First-principles data

According to HSE06 on r²SCAN+rVV10 geometries, N-doped monoclinic Hf0.5Zr0.5O2 (P21/c) with N on 3.12% of anion sites and charge-compensating vacancies on 1.56% of O sites (clamped to the polar phase's (111) plane at +2% biaxial strain, in its own lowest orientation, one quasi-random Hf16Zr16O61N2 cell) (remark: not checked against measurements) has an energy of the highest filled state with respect to the polar Pca2_1 film's, with the anions as the alignment reference of 0.01 eV and a conduction-band-minimum shift from the polar Pca21 film's value, anion-aligned of 0.07 eV. At the HSE06 on r²SCAN+rVV10 geometries level, polar orthorhombic (Pca21) HfO2 with Y on 6.25% of the cation sites and compensating vacancies on 1.56% of the O sites (clamped to the polar phase's (111) plane at -2% biaxial strain, in its own lowest orientation, one quasi-random Hf30Y2O63 cell) (remark: not checked against measurements) shows an energy of the highest filled state with respect to the polar Pca2_1 film's, with the anions as the alignment reference of 0.00 eV and a conduction-band-minimum shift from the polar Pca21 film's value, anion-aligned of 0.00 eV. According to HSE06 on r²SCAN+rVV10 geometries, Sn-doped Pbcn HfO2 (6.25 cat.% Sn) (clamped to the polar phase's (001) plane at 0% biaxial strain, in its own lowest orientation, one quasi-random Hf30Sn2O64 cell) (remark: not checked against measurements) has an energy of the highest filled state with respect to the polar Pca2_1 film's, with the anions as the alignment reference of -0.30 eV and a conduction-band-minimum shift from the polar Pca21 film's value, anion-aligned of 0.04 eV. According to HSE06 on r²SCAN+rVV10 geometries, P42/nmc-phase ZrO2 whose cation sites are 12.5% Y and whose O sites are 3.12% vacant, the vacancies compensating the dopant (clamped to the polar phase's (001) plane at 0% biaxial strain, in its own lowest orientation, one quasi-random Zr28Y4O62 cell) (remark: not checked against measurements; a more distorted form of the stress-free polar phase is lower; the tetragonal cell is distorted, and is tetragonal only on average) has an energy of the highest filled state with respect to the polar Pca2_1 film's, with the anions as the alignment reference of -0.02 eV and a conduction-band-minimum shift from the polar Pca21 film's value, anion-aligned of 0.52 eV. According to HSE06 on r²SCAN+rVV10 geometries, P42/nmc-phase Hf0.5Zr0.5O2 whose cation sites are 3.12% Ba and whose O sites are 1.56% vacant, the vacancies compensating the dopant (clamped to the polar phase's (001) plane at -2% biaxial strain, in its own lowest orientation, one quasi-random Zr16Hf15BaO63 cell) (remark: not checked against measurements; the tetragonal cell is distorted, and is tetragonal only on average) has an energy of the highest filled state with respect to the polar Pca2_1 film's, with the anions as the alignment reference of 0.01 eV and a conduction-band-minimum shift from the polar Pca21 film's value, anion-aligned of -0.02 eV. At the HSE06 on r²SCAN+rVV10 geometries level, P42/nmc-phase Hf0.5Zr0.5O2 whose cation sites are 6.25% Ca and whose O sites are 3.12% vacant, the vacancies compensating the dopant (clamped to the polar phase's (001) plane at +2% biaxial strain, in its own lowest orientation, one quasi-random Hf15Zr15Ca2O62 cell) (remark: not checked against measurements; the tetragonal cell is distorted, and is tetragonal only on average) shows an energy of the highest filled state with respect to the polar Pca2_1 film's, with the anions as the alignment reference of -0.05 eV and a conduction-band-minimum shift from the polar Pca21 film's value, anion-aligned of 0.53 eV. According to HSE06 on r²SCAN+rVV10 geometries, P42/nmc-phase Hf0.5Zr0.5O2 whose cation sites are 6.25% Mg and whose O sites are 3.12% vacant, the vacancies compensating the dopant (clamped to the polar phase's (111) plane at 0% biaxial strain, in its own lowest orientation, one quasi-random Hf15Zr15Mg2O62 cell) (remark: not checked against measurements; the tetragonal cell is distorted, and is tetragonal only on average) has an energy of the highest filled state with respect to the polar Pca2_1 film's, with the anions as the alignment reference of -0.12 eV and a conduction-band-minimum shift from the polar Pca21 film's value, anion-aligned of 0.28 eV. According to HSE06 on r²SCAN+rVV10 geometries, monoclinic (P21/c) Hf0.5Zr0.5O2 (clamped to the polar phase's (011) plane at -2% biaxial strain, in its own lowest orientation, one quasi-random Hf16Zr16O64 cell) (remark: not checked against measurements) has an energy of the highest filled state with respect to the polar Pca2_1 film's, with the anions as the alignment reference of -0.09 eV and a conduction-band-minimum shift from the polar Pca21 film's value, anion-aligned of -0.18 eV. At the HSE06 on r²SCAN+rVV10 geometries level, polar orthorhombic (Pca21) HfO2 with Gd on 12.5% of the cation sites and compensating vacancies on 3.12% of the O sites (clamped to the polar phase's (111) plane at 0% biaxial strain, in its own lowest orientation, one quasi-random Hf28Gd4O62 cell) (remark: not checked against measurements; 4f levels left out) shows an energy of the highest filled state with respect to the polar Pca2_1 film's, with the anions as the alignment reference of 0.00 eV and a conduction-band-minimum shift from the polar Pca21 film's value, anion-aligned of 0.00 eV. At the HSE06 on r²SCAN+rVV10 geometries level, Hf0.5Zr0.5O2:Ba (6.25 cat%) in the monoclinic P21/c phase with compensating V_O on 3.12% of sites (clamped to the polar phase's (111) plane at 0% biaxial strain, in its own lowest orientation, one quasi-random Hf15Zr15Ba2O62 cell) (remark: not checked against measurements) shows an energy of the highest filled state with respect to the polar Pca2_1 film's, with the anions as the alignment reference of 0.00 eV and a conduction-band-minimum shift from the polar Pca21 film's value, anion-aligned of -0.12 eV. According to HSE06 on r²SCAN+rVV10 geometries, tetragonal (P42/nmc) ZrO2 (clamped to the polar phase's (011) plane at +2% biaxial strain, in its own lowest orientation) (remark: not checked against measurements) has an energy of the highest filled state with respect to the polar Pca2_1 film's, with the anions as the alignment reference of -0.06 eV and a conduction-band-minimum shift from the polar Pca21 film's value, anion-aligned of 0.21 eV. At the HSE06 on r²SCAN+rVV10 geometries level, polar orthorhombic (Pca21) Hf0.5Zr0.5O2 with Sc on 12.5% of the cation sites and compensating vacancies on 3.12% of the O sites (clamped to the polar phase's (111) plane at 0% biaxial strain, in its own lowest orientation, one quasi-random Hf14Zr14Sc4O62 cell) (remark: not checked against measurements) shows an energy of the highest filled state with respect to the polar Pca2_1 film's, with the anions as the alignment reference of 0.00 eV and a conduction-band-minimum shift from the polar Pca21 film's value, anion-aligned of 0.00 eV.